Simulation summary

According to r2SCAN meta-GGA, chalcopyrite CuFeS2 has a maximum magnetic moment on an individual atom of 3.36 Bohr magnetons, a saturation magnetization of 0.00 T and an energy gain of the FM state over the most stable alternative spin configuration of -391.6 meV per magnetic atom. In experiments on CuFeS2 (I-42d), the ordered moment is 3.9 μB (chalcopyrite, for Fe).

According to r²SCAN+rVV10, Sc2Sb3Te3Br9 (P31m) has a heat of formation of -1.10 eV atom⁻¹.

At the r2SCAN meta-GGA level, BaCeN2 (P63/mmc) shows a mean atomic volume of 18.4 A^3/atom.

At the DFT (PBE) level, CsEuCl3 (Pnma) shows a mean atomic volume of 35.9 A^3/atom.

According to r2SCAN meta-GGA, TiS (P-6m2) has a mass density of 4.47 g cm⁻³, a cohesive energy E_c of 5.47 eV atom⁻¹ and a density of states at the Fermi level of 0.146 per eV per atom. In experiments on TiS (rhombohedral, high temperature form), the density is 4.5 g/cm³.

At the DFT (PBE) level, CsCuO2 (I41/amd) shows a heat of formation of -0.99 eV atom⁻¹.

At the r²SCAN+D4 level, NCl5 (R3m) shows a mean atomic volume of 25.7 A^3/atom.

According to r²SCAN+rVV10, NaFePdF6 (P312) has a heat of formation of -2.32 eV atom⁻¹.

At the DD-RSH-CAM with spin-orbit coupling level, Rb2ZnGeSe4 (I-42m) shows an offset of the lowest direct gap above the band gap calculated with DD-RSH-CAM of 0.49 eV.

According to r2SCAN meta-GGA, NaLiF2 (Fd-3m) has a mean atomic volume of 10.0 A^3/atom.

At the r2SCAN meta-GGA level, YGa(BO3)2 (R-3) shows a heat of formation of -2.85 eV atom⁻¹.

At the r2SCAN meta-GGA level, Ba2LuPaO6 (Fm-3m) shows a net magnetization of 0.00 μB/atom.

At the GW (G₀W₀@HSE06) level, Sr2CoH5 (I4mm) (start: HSE06) shows a computed E_g of 1.52 eV.

According to r2SCAN meta-GGA, ThPt2 (Cmcm) has a net magnetization of 0.00 μB/atom.

At the r²SCAN+U level, MnTaF6 (P-1) shows a mean atomic volume of 14.8 A^3/atom.

According to r²SCAN+U, LiCrMo2O8 (P1) has a net magnetization of 0.00 μB/atom.